First-principles data

1. BaPdWO6 (space group #149), (11-22)-oriented surface, a half-occupied layer of O termination above O, a half-occupied layer of O and BaPdW, from the bulk band edges: DFT-r2SCAN conduction band minimum below the vacuum level 4.88 eV
2. monoclinic CuNb2O6, (011)-oriented surface, O termination above O and O, from the bulk band edges: DFT-r2SCAN conduction band minimum below the vacuum level 5.18 eV